Computed values

r²SCAN+SOC run on Al4SbSe3 [No. 139] finished: formation energy = -0.37 eV per atom
HSE run on Ba3GaAlSn2 [No. 44] finished: formation energy = -0.65 eV per atom